amorphous HfO$_2$ (6.7 OH/nm²), 1.20 nm² supercell; r2SCAN+rVV10 (remark: one patch of a glass that a learned potential made); E$_v$ of the slab's upper half relative to E$_{vac}$ -5.67 eV; LUMO level of the upper half of the slab relative to vacuum -1.39 eV
rearranged F-containing amorphous SiO$_2$ after replacement of 0.7 O/nm² with 2 F each, 1.45 nm² supercell; r2SCAN+rVV10 (remark: one patch of a glass that a learned potential made); E$_v$ of the slab's upper half relative to E$_{vac}$ -9.23 eV; LUMO level of the upper half of the slab relative to vacuum -2.43 eV
rearranged configuration of a-InGaZnO$_4$ with surface OH after HF adsorption at 5.2 molecules/nm², 1.16 nm² supercell; r2SCAN+rVV10 (remark: a rebuilt layer, which a real surface needn't reach; one patch of a glass that a learned potential made); E$_v$ of the slab's upper half relative to E$_{vac}$ -7.19 eV; LUMO level of the upper half of the slab relative to vacuum -4.93 eV
NH$_2$/NH-bearing a-Si$_3$N$_4$ + 3.4 HF(ads)/nm² in a rearranged geometry, 1.16 nm² supercell; r2SCAN+rVV10 (remark: a rebuilt layer, which a real surface needn't reach; one patch of a glass that a learned potential made); E$_v$ of the slab's upper half relative to E$_{vac}$ -5.57 eV; LUMO level of the upper half of the slab relative to vacuum -0.95 eV
AlN(10-10), with one NH2 on each top Al and one H on each top N, after replacing 2.2 NH2 per nm² by Cl, 0.93 nm² supercell; HSE06//r2SCAN+rVV10; E$_v$ of the slab's upper half relative to E$_{vac}$ -6.60 eV; LUMO level of the upper half of the slab relative to vacuum -1.38 eV
rearranged configuration of a-Al$_2$O$_3$ with surface OH after HCl adsorption at 5.4 molecules/nm², 1.11 nm² supercell; r2SCAN+rVV10 (remark: a rebuilt layer, which a real surface needn't reach; one patch of a glass that a learned potential made); E$_v$ of the slab's upper half relative to E$_{vac}$ -7.69 eV; LUMO level of the upper half of the slab relative to vacuum -3.16 eV